Within r2SCAN, Zr2Co2In (#127) is found to have a formation energy of -0.35 eV/atom. The (110) surface of Ga2TeSe2 (I41md) was studied in RPBE (remark: relaxed again to a volume 14% larger than its try's), where its adsorption energy of C by RPBE equals 4.01 eV. Ta2Be (#140) was studied in r2SCAN, where its magnetic moment equals 0.00 μB/atom. Si in an interstitial position in YTaPt6 (#123) was studied in r2SCAN, where its binding energy of one added Si atom equals -1.62 eV, its volume that one added Si atom takes up equals 25.2 Å³ and its change of the cell's net moment with one Si atom added equals 0.00 μB. Within r²SCAN+rVV10, Cu3Te2Se (#44) (remark: with most of the surface rearranged) is found to have an elongation of the equilibrium shape of 1.09, a flatness of the equilibrium shape of 1.02, a share of the equilibrium shape on its main form of face of 38 %, a mean surface energy of the equilibrium shape of 0.415 J/m², a formation energy of a 5 nm particle of -0.003 eV per atom and a sphericity of the equilibrium shape of 0.93. Within r2SCAN, the (111) Pt5Ge surface (#12) (remark: perhaps lowered by a distortion) is found to have a surface energy of 1.42 J/m2. Li2ZnSiS4 (#82) was studied in r2SCAN, where its formation energy equals -1.18 eV/atom. Within r2SCAN, Ag2In2TeS3 (C2) is found to have a formation energy of -0.51 eV/atom.